## a-InGaZnO₄ (cooling rate 270 K/ps), O atom (bonded to 2 In and 1 Zn; 3.63 Å from the defect) at an O vacancy holding one H (charge +1; as H on metal; the missing O was bonded to 2 In and 1 Zn; nearest metals Zn at 1.9 Å, In at 2.1 Å, In at 2.3 Å, Ga at 3.2 Å and Ga at 3.3 Å)
r2SCAN meta-GGA results
remark: such values missed their lab check; a learned potential made the glass
C_Q (e²qQ/h) of ¹⁷O: 3.64 MHz
asymmetry parameter of the nuclear quadrupole interaction: 0.37